Task: estimate the harmonic transition-state theory on r2SCAN+rVV10//rev-vdW-DF2 result for the formation of SiCl2F* and an adsorbed fluorine atom from SiCl2F2* on silicon-terminated C49-type TiSi2(021) (Miller indices for a < c < b) (remark: the same calculation in rev-vdW-DF2 missed its lab check on barriers).
Answer: log10 of the forward rate constant in s⁻¹ at 200 °C 2.8, log10 of the forward rate constant in s⁻¹ at 300 °C 4.4, log10 of the forward rate constant in s⁻¹ at 400 °C 5.6, log10 k_b (s⁻¹ per site, unit coverages) at 300 °C -0.5 and log₁₀ of the surface reaction probability per collision from the gas phase at 300 °C -9.3

Task: estimate the harmonic transition-state theory on optB88-vdW//rev-vdW-DF2 result for Mo(cyclo[CCHCHCHCH])* → Mo* + cyclo[CCHCHCHCH]* on Si-terminated Mo3Si(110) (remark: the same calculation in rev-vdW-DF2 missed its lab check on barriers; a much lower path may exist).
Answer: log10 of the forward rate constant in s⁻¹ at 200 °C -11.2, log10 of the forward rate constant in s⁻¹ at 300 °C -6.8, log10 of the forward rate constant in s⁻¹ at 400 °C -3.7 and log10 k_b (s⁻¹ per site, unit coverages) at 300 °C 5.8

Q: What does harmonic transition-state theory on RPBE//rev-vdW-DF2 give for the reaction Mo(NH3)(OH)* → Mo(H2O)(NH2)* on Mo/N-terminated β-Mo2N(001) (remark: only an estimate, as no saddle converged; further bonds break past the saddle)?
A: The log10 of the forward rate constant in s⁻¹ at 200 °C is 2.8, the log10 of the forward rate constant in s⁻¹ at 300 °C is 4.7, the log10 of the forward rate constant in s⁻¹ at 400 °C is 6.0 and the log10 k_b(300 °C) in s⁻¹, backward reaction is 7.7.

Task: estimate the harmonic transition-state theory on rev-vdW-DF2 result for the reaction Al(N(CH3)2)2(Me-amd)* → Al(N(CH3)2)2* + Me-amd* on Al/Rh-terminated RhAl(110) (Me-amd: N,N'-dimethylacetamidinate) (remark: this method missed its lab check on barriers; the barrier may be far too high, as the path may not begin at the reactant's lowest pose).
Answer: log10 of the forward rate constant in s⁻¹ at 200 °C 9.7, log10 of the forward rate constant in s⁻¹ at 300 °C 10.4, log10 of the forward rate constant in s⁻¹ at 400 °C 11.0, log10 k_b (s⁻¹ per site, unit coverages) at 300 °C 7.8 and log₁₀ of the surface reaction probability per collision from the gas phase at 300 °C 0.0

Q: What does harmonic transition-state theory on RPBE//rev-vdW-DF2 give for the decomposition of surface-bound MoF6 to surface-bound MoF5 and F on Mo(110) with 5.3 coadsorbed CH3 per nm² (1.12 nm² cell) (remark: the barrier may be too high, as the path starts above the reactants' lowest state; may be too fast, as any rise to the separated fragments isn't counted)?
A: The log10 of the forward rate constant in s⁻¹ at 200 °C is 4.7, the log10 of the forward rate constant in s⁻¹ at 300 °C is 6.2, the log10 of the forward rate constant in s⁻¹ at 400 °C is 7.2 and the common logarithm of the reaction probability per surface collision from the gas phase at 300 °C, layer blocking not included is -3.0.

Task: estimate the harmonic transition-state theory on r2SCAN+rVV10//rev-vdW-DF2 result for the reaction CH3NC* → CH2NC* + H* on Al/Co-terminated CoAl(110) (remark: the same calculation in rev-vdW-DF2 missed its lab check on barriers; the slab's lower magnetic state isn't used).
Answer: log10 of the forward rate constant in s⁻¹ at 200 °C 1.3, log10 of the forward rate constant in s⁻¹ at 300 °C 3.1, log10 of the forward rate constant in s⁻¹ at 400 °C 4.5 and log10 k_b (s⁻¹ per site, unit coverages) at 300 °C 3.7

Task: estimate the harmonic transition-state theory on rev-vdW-DF2 result for the reaction BHCl* → BH* + Cl* on W(110) (remark: this method missed its lab check on barriers).
Answer: log10 of the forward rate constant in s⁻¹ at 200 °C 8.2, log10 of the forward rate constant in s⁻¹ at 300 °C 8.9, log10 of the forward rate constant in s⁻¹ at 400 °C 9.4 and log10 k_b (s⁻¹ per site, unit coverages) at 300 °C 2.3

Task: estimate the harmonic transition-state theory on RPBE//rev-vdW-DF2 result for the reaction Rh(MeCp)(chd)* + O* → Rh(chd)* + cyclo[C(CH3)(O)CHCHCHCH]* on Rh(211) (chd: 1,3-cyclohexadiene) (remark: the barrier may be too low, as DFT didn't follow the whole path; only an estimate, as no saddle converged).
Answer: log10 k_fwd (s⁻¹ per site, unit coverages) at 200 °C 0.7, log10 k_fwd (s⁻¹ per site, unit coverages) at 300 °C 2.9, log10 k_fwd (s⁻¹ per site, unit coverages) at 400 °C 4.4 and log10 k_b (s⁻¹ per site, unit coverages) at 300 °C -6.7

Task: estimate the harmonic transition-state theory on optB88-vdW//rev-vdW-DF2 result for IrH(CO)2* → IrH(CO)* + CO* on Ir(111) (remark: the same calculation in rev-vdW-DF2 missed its lab check on barriers).
Answer: log10 of the forward rate constant in s⁻¹ at 200 °C 10.0, log10 of the forward rate constant in s⁻¹ at 300 °C 10.5, log10 of the forward rate constant in s⁻¹ at 400 °C 10.8 and log10 k_b (s⁻¹ per site, unit coverages) at 300 °C 9.3

Task: estimate the harmonic transition-state theory on rev-vdW-DF2 result for the reaction cyclo[CCHCHCHCH]* → CHCHCHCCH* on Ru(10-11) (remark: this method missed its lab check on barriers).
Answer: log10 of the forward rate constant in s⁻¹ at 200 °C 8.4, log10 of the forward rate constant in s⁻¹ at 300 °C 9.2, log10 of the forward rate constant in s⁻¹ at 400 °C 9.8 and log10 k_b(300 °C) in s⁻¹, backward reaction 4.5

Q: What does harmonic transition-state theory on RPBE//rev-vdW-DF2 give for the reaction Al(N(CH3)2)2(iPr-amd)* → Al(N(CH3)2)2* + iPr-amd* on Al-terminated θ-CuAl2(001) (iPr-amd: N,N'-diisopropylacetamidinate) (remark: the surface itself rearranges; a much lower path may exist; DFT didn't follow the whole path)?
A: The log10 of the forward rate constant in s⁻¹ at 200 °C is -10.3, the log10 of the forward rate constant in s⁻¹ at 300 °C is -6.2, the log10 of the forward rate constant in s⁻¹ at 400 °C is -3.3, the log10 k_b (s⁻¹ per site, unit coverages) at 300 °C is -10.1 and the log₁₀ of the surface reaction probability per collision from the gas phase at 300 °C is -28.6.

Task: estimate the harmonic transition-state theory on r2SCAN+rVV10//rev-vdW-DF2 result for TiH(NH2)Cl* → Ti(NH2)Cl* + H* on N/Ti-terminated TiN(100) (remark: the same calculation in rev-vdW-DF2 missed its lab check on barriers).
Answer: log10 of the forward rate constant in s⁻¹ at 200 °C 0.7, log10 of the forward rate constant in s⁻¹ at 300 °C 2.9, log10 of the forward rate constant in s⁻¹ at 400 °C 4.5 and log10 k_b (s⁻¹ per site, unit coverages) at 300 °C 9.4

Q: What does harmonic transition-state theory on r2SCAN+rVV10//rev-vdW-DF2 give for the Hf(NH2)Cl4* + H* → Hf(NH2)Cl3* + HCl* step on the (100) surface of HfN with mixed Hf/N termination (remark: the same calculation in rev-vdW-DF2 missed its lab check on barriers; the program warned about an electronic state; close to its periodic image, so may depend on the cell's size; freeing the products takes more than this barrier; only an estimate, as no saddle converged; a reactant or product has no intact minimum)?
A: The log10 k_fwd (s⁻¹ per site, unit coverages) at 200 °C is -11.5, the log10 k_fwd (s⁻¹ per site, unit coverages) at 300 °C is -7.2 and the log10 k_fwd (s⁻¹ per site, unit coverages) at 400 °C is -4.2.

Q: What does harmonic transition-state theory on r2SCAN+rVV10//rev-vdW-DF2 give for the reaction Al(C2H5)3Cl* → Al(C2H5)3* + Cl* on Al/Ni-terminated NiAl(110) (remark: the same calculation in rev-vdW-DF2 missed its lab check on barriers; only an estimate, as no saddle converged)?
A: The log10 of the forward rate constant in s⁻¹ at 200 °C is 9.4, the log10 of the forward rate constant in s⁻¹ at 300 °C is 10.1, the log10 of the forward rate constant in s⁻¹ at 400 °C is 10.7 and the log10 k_b (s⁻¹ per site, unit coverages) at 300 °C is 7.2.

Q: What does harmonic transition-state theory on RPBE//rev-vdW-DF2 give for the elementary step CCC* → C2* + C* on the silicon-terminated (011) surface of PtSi (indexed with b < a < c) (remark: the surface itself rearranges; the barrier may be too low, as DFT didn't follow the whole path)?
A: The log10 of the forward rate constant in s⁻¹ at 200 °C is -13.9, the log10 of the forward rate constant in s⁻¹ at 300 °C is -9.1 and the log10 of the forward rate constant in s⁻¹ at 400 °C is -5.7.

Task: estimate the harmonic transition-state theory on rev-vdW-DF2 result for the decomposition of adsorbed SiFN(CH3)2 to adsorbed SiN(CH3)2 and adsorbed F on the silicon-terminated (10-11) face of hexagonal MoSi2 (remark: this method missed its lab check on barriers).
Answer: log10 of the forward rate constant in s⁻¹ at 200 °C 5.3, log10 of the forward rate constant in s⁻¹ at 300 °C 6.8, log10 of the forward rate constant in s⁻¹ at 400 °C 7.9 and log10 k_b (s⁻¹ per site, unit coverages) at 300 °C 6.4

Task: estimate the harmonic transition-state theory on rev-vdW-DF2 result for CCHNC* → CHC* + CN* on Co/Si-terminated CoSi(100) (remark: this method missed its lab check on barriers).
Answer: log10 of the forward rate constant in s⁻¹ at 200 °C 3.7, log10 of the forward rate constant in s⁻¹ at 300 °C 5.5, log10 of the forward rate constant in s⁻¹ at 400 °C 6.7 and log10 k_b (s⁻¹ per site, unit coverages) at 300 °C 7.7

Task: estimate the harmonic transition-state theory on RPBE//rev-vdW-DF2 result for C2H5* + O* -> C2H4* + OH* on Ni (111).
Answer: log10 k_fwd (s⁻¹ per site, unit coverages) at 200 °C 2.3, log10 k_fwd (s⁻¹ per site, unit coverages) at 300 °C 4.2, log10 k_fwd (s⁻¹ per site, unit coverages) at 400 °C 5.5 and log10 k_b (s⁻¹ per site, unit coverages) at 300 °C 4.2

Task: estimate the harmonic transition-state theory on rev-vdW-DF2 result for the bond scission of adsorbed SiBr2CH3 that gives CH3* and SiBr2* on the Si-terminated (10-12) surface of NbSi2 (remark: this method missed its lab check on barriers).
Answer: log10 of the forward rate constant in s⁻¹ at 200 °C 1.7, log10 of the forward rate constant in s⁻¹ at 300 °C 3.5, log10 of the forward rate constant in s⁻¹ at 400 °C 4.8 and log10 k_b (s⁻¹ per site, unit coverages) at 300 °C 3.8

Task: estimate the harmonic transition-state theory on rev-vdW-DF2 result for the reaction Ti(CH2)(CH3)* → Ti(CH3)* + CH2* on Si-terminated TiSi(210) (axes b < c < a) (remark: this method missed its lab check on barriers).
Answer: log10 of the forward rate constant in s⁻¹ at 200 °C 4.5, log10 of the forward rate constant in s⁻¹ at 300 °C 6.0, log10 of the forward rate constant in s⁻¹ at 400 °C 7.1 and log10 k_b (s⁻¹ per site, unit coverages) at 300 °C 9.9

Task: estimate the harmonic transition-state theory on RPBE//rev-vdW-DF2 result for SiCl4* → SiCl3* + Cl* on Co/Si-terminated CoSi2(110) (remark: the saddle is mainly another motion than the bond's breaking; the reactant is unbound in this method, so this means little).
Answer: log10 of the forward rate constant in s⁻¹ at 200 °C 3.6, log10 of the forward rate constant in s⁻¹ at 300 °C 5.0 and log10 of the forward rate constant in s⁻¹ at 400 °C 6.1

Q: What does harmonic transition-state theory on RPBE//rev-vdW-DF2 give for the decomposition of adsorbed Al(C2H5)3 to adsorbed Al(C2H5)2 and C2H5 over Al/Sc-terminated Al3Sc(111) with 10.3 preadsorbed scandium atoms per square nanometer (1.16 nm² cell) (remark: the surface itself rearranges; the saddle has no imaginary mode on a rigid slab; the program warned about an electronic state; may be too fast, as any rise to the separated fragments isn't counted)?
A: The log10 of the forward rate constant in s⁻¹ at 200 °C is 9.9, the log10 of the forward rate constant in s⁻¹ at 300 °C is 10.7 and the log10 of the forward rate constant in s⁻¹ at 400 °C is 11.2.